Calculated properties

compound  space group  system  theory  remark  result
Pd₄In₃Sb  Cmmm, No. 65  in the unit cell of Au₄In₃Sb  DFT-r2SCAN  doubtful  density of states within about 0.2 eV of the Fermi level 0.532 states/eV per atom
CoGe₂  P4₂/mnm, No. 136  -  DFT-HSE06  -  density of states within about 0.2 eV of the Fermi level 0.283 states/eV per atom; shear modulus (Hill average) 58.55 GPa; Young's modulus (Hill average) 152.1 GPa; energy relative to the I4/mcm structure 9.53 meV/atom; Poisson's ratio (Hill average) 0.299
PdAgSn₄  P4/mmm, No. 123  -  DFT (LDA)  -  density of states within about 0.2 eV of the Fermi level 0.361 states/eV per atom
kotulskite (PdTe)  P63/mmc  +3.38% shear strain between [1-100] and [0001]  DFT-r2SCAN  -  density of states within about 0.2 eV of the Fermi level 0.499 states/eV per atom; mean Fermi velocity 5.895 10⁵ m/s; energy relative to the unstrained cell 1.272 meV/atom; shear stress 0.545 GPa